Within PBE, cubic Ge$_{3}$As$_{4}$ in #220 (-0.8% (001) biaxial strain) is found to have a calculated bandgap of 0.0 eV.
Within PBE0@PBE, SiO2 in P6222 (+0.5% uniaxial strain along [0001]) is found to have a calculated bandgap of 8.1 eV. In experiments on unstrained SiO2 (phase not stated), the band gap is 9.0 eV (300 K).
Within PBEsol, HfRhGe in P-62m (+1.5% biaxial strain in the (0001) plane) is found to have a calculated bandgap of 0.0 eV.
w-aluminum nitride (-3% (11-20) biaxial strain) was studied in rSCAN, where its calculated bandgap equals 5.1 eV. When unstrained AlN (2H, P63mc) is measured, the band gap is 6.2 eV (direct).